Simulation summary

body-centered cubic copper was studied in LDA, where its density of states within about 0.2 eV of the Fermi level equals 0.295 states/eV per atom and its mean Fermi velocity equals 11.12 10⁵ m/s. monoclinic ordered Ba0.5Ca0.5Si2 (No. 10) ([010] axis strained by +2%, remaining dimensions unchanged) was studied in PBEsol, where its density of states within about 0.2 eV of the Fermi level equals 0.207 states/eV per atom. GaAlSb2 (C2/m) (+1% biaxial strain in the (001) plane) was studied in SCAN (remark: doubtful: the k-mesh, or the interpolation on it, may be too coarse), where its density of states within about 0.2 eV of the Fermi level equals 0.350 states/eV per atom and its mean Fermi velocity equals 9.695 10⁵ m/s. tetragonal ordered TiGa0.5Al0.5 (No. 123) ([110] axis strained by +4.5%, remaining dimensions unchanged) was studied in PBE, where its density of states within about 0.2 eV of the Fermi level equals 0.864 states/eV per atom, its mean Fermi velocity equals 3.385 10⁵ m/s, its energy relative to the unstrained cell equals 16.73 meV/atom and its uniaxial stress, positive in tension equals 7.282 GPa. Within optB88-vdW, Pb2ZrTaO6 (P4/mmm) (at 4 GPa) is found to have a density of states within about 0.2 eV of the Fermi level of 0.434 states/eV per atom. hexagonal NbWS2Se2 (No. 187) (+2% biaxial strain in (0001), no Poisson relaxation) was studied in GFN1-xTB (tight binding), where its density of states within about 0.2 eV of the Fermi level equals 0.845 states/eV per atom, its energy relative to the unstrained cell equals 7.629 meV/atom and its mean in-plane stress, positive in tension equals 3.303 GPa. LiPd (R-3m) was studied in PBE, where its density of states within about 0.2 eV of the Fermi level equals 0.338 states/eV per atom and its mean Fermi velocity equals 7.329 10⁵ m/s. Within r2SCAN+rVV10, SbBN2 (P-6m2) is found to have a density of states within about 0.2 eV of the Fermi level of 0.463 states/eV per atom and a mean Fermi velocity of 5.610 10⁵ m/s. trigonal FeNi5 (No. 164) was studied in WC, where its density of states within about 0.2 eV of the Fermi level equals 1.391 states/eV per atom, its spin polarisation near the Fermi level equals -73.13 % and its largest spin moment on one atom equals 2.530 μB. cubic V6CoNi (No. 200) was studied in LDA, where its density of states within about 0.2 eV of the Fermi level equals 1.048 states/eV per atom. Within r2SCAN, trigonal EuAl2Si2 (No. 164) (+0.5% [0001] uniaxial strain) (remark: doubtful) is found to have a density of states within about 0.2 eV of the Fermi level of 0.522 states/eV per atom and a spin polarisation near the Fermi level of 78.01 %. Within PBE, hexagonal ordered Ti0.5Zr0.5N (No. 187) (+3% biaxial strain in (10-10), no Poisson relaxation) is found to have a density of states within about 0.2 eV of the Fermi level of 0.337 states/eV per atom, a mean Fermi velocity of 4.621 10⁵ m/s, an energy relative to the unstrained cell of 36.04 meV/atom and a mean in-plane stress, positive in tension of 16.05 GPa. Ag3Pt (Pm-3m) was studied in LAK (remark: doubtful), where its density of states within about 0.2 eV of the Fermi level equals 0.249 states/eV per atom. Within r2SCAN, tetragonal BaPbRu2O6 (No. 121) is found to have a density of states within about 0.2 eV of the Fermi level of 0.278 states/eV per atom, a spin polarisation near the Fermi level of -68.27 % and a largest spin moment on one atom of 1.487 μB. Within PBE, tetragonal PtCoB2 (No. 119) ((001) biaxial strain, ε = +1.5%) is found to have a density of states within about 0.2 eV of the Fermi level of 0.268 states/eV per atom, an energy relative to the unstrained cell of 3.335 meV/atom and a mean in-plane stress, positive in tension of 4.105 GPa. A sheet of ZrTi3Te4P2 (+4.5% biaxial strain in its plane) was studied in PBE, where its density of states within about 0.2 eV of the Fermi level equals 0.387 states/eV per atom.